Calculated properties

crystal  symmetry  theory  result
Ba2AuZn2  C2/m  DFT (r2SCAN)  single-crystal elastic constant C11 39.3 GPa; single-crystal elastic constant C12 24.9 GPa; single-crystal elastic constant C13 19.5 GPa; single-crystal elastic constant C22 41.6 GPa; single-crystal elastic constant C23 29.9 GPa; single-crystal elastic constant C33 40.4 GPa
barium copper oxide (Ba$_{2}$Cu$_{2}$O$_{3}$)  C2/m  DFT (r2SCAN)  single-crystal elastic constant C11 103 GPa; single-crystal elastic constant C12 35.5 GPa; single-crystal elastic constant C13 62.1 GPa; single-crystal elastic constant C22 71.3 GPa; single-crystal elastic constant C23 33.2 GPa; single-crystal elastic constant C33 64.8 GPa
NiCo2Mn3(PO4)6  P1  r2SCAN+U  single-crystal elastic constant C11 214 GPa; single-crystal elastic constant C12 90.4 GPa; single-crystal elastic constant C13 86.9 GPa; single-crystal elastic constant C22 214 GPa; single-crystal elastic constant C23 79.7 GPa; single-crystal elastic constant C33 218 GPa
magnesium cadmium telluride (MgCd$_{3}$Te$_{4}$)  Amm2  r2SCAN+rVV10  single-crystal elastic constant C44 19.1 GPa; single-crystal elastic constant C55 19.1 GPa; single-crystal elastic constant C66 7.9 GPa
MnFeSi$_{2}$O$_{6}$  C2/c  r2SCAN+U  single-crystal elastic constant C46 2.8 GPa
Ba$_{2}$Zn$_{2}$ClF$_{7}$  P2$_{1}$/m  DFT (r2SCAN)  single-crystal elastic constant C44 38.8 GPa; single-crystal elastic constant C55 24.1 GPa; single-crystal elastic constant C66 23.5 GPa; single-crystal elastic constant C15 5.5 GPa; single-crystal elastic constant C25 -1.7 GPa; single-crystal elastic constant C35 -9.3 GPa
TaVO4  C2/m  r2SCAN+U  single-crystal elastic constant C44 44.2 GPa; single-crystal elastic constant C55 47.8 GPa; single-crystal elastic constant C66 53.4 GPa; single-crystal elastic constant C15 -3.2 GPa; single-crystal elastic constant C25 -3.1 GPa; single-crystal elastic constant C35 7.7 GPa
La2RhSi2  C2/m  DFT (r2SCAN)  single-crystal elastic constant C46 -4.9 GPa
yttrium rhodium silicide (YRhSi$_{2}$)  Cmcm  DFT (r2SCAN)  single-crystal elastic constant C11 174 GPa; single-crystal elastic constant C12 91.6 GPa; single-crystal elastic constant C13 93.4 GPa; single-crystal elastic constant C22 220 GPa; single-crystal elastic constant C23 133 GPa; single-crystal elastic constant C33 183 GPa
Hf3As2  Pnma  DFT (r2SCAN)  single-crystal elastic constant C44 99.7 GPa; single-crystal elastic constant C55 68.1 GPa; single-crystal elastic constant C66 94.7 GPa
CaNiCu$_{4}$ intermetallic  P-6m2  DFT (r2SCAN)  single-crystal elastic constant C11 166 GPa; single-crystal elastic constant C12 74.9 GPa; single-crystal elastic constant C13 81.5 GPa; single-crystal elastic constant C33 220 GPa; single-crystal elastic constant C44 54.8 GPa
magnesium zinc iron oxide (Mg$_{6}$ZnFeO$_{8}$)  Cmmm  r2SCAN+U  single-crystal elastic constant C44 133 GPa; single-crystal elastic constant C55 130 GPa; single-crystal elastic constant C66 35.9 GPa
Ca(NH$_{3}$)$_{2}$(BH$_{4}$)$_{2}$  Pbcn  r2SCAN+rVV10  single-crystal elastic constant C11 36.0 GPa; single-crystal elastic constant C12 12.9 GPa; single-crystal elastic constant C13 11.6 GPa; single-crystal elastic constant C22 37.1 GPa; single-crystal elastic constant C23 14.1 GPa; single-crystal elastic constant C33 35.2 GPa
CuAgAu$_{2}$ intermetallic  P4/mmm  DFT (r2SCAN)  single-crystal elastic constant C11 164 GPa; single-crystal elastic constant C12 121 GPa; single-crystal elastic constant C13 133 GPa; single-crystal elastic constant C33 155 GPa; single-crystal elastic constant C44 50.2 GPa; single-crystal elastic constant C66 30.7 GPa
SrBi$_{4}$Si$_{3}$O$_{13}$  P6$_{3}$  DFT (r2SCAN)  single-crystal elastic constant C11 157 GPa; single-crystal elastic constant C12 47.5 GPa; single-crystal elastic constant C13 41.8 GPa; single-crystal elastic constant C33 124 GPa; single-crystal elastic constant C44 43.4 GPa
YMnTeO$_{6}$  C2/c  r2SCAN+U  single-crystal elastic constant C46 -25.8 GPa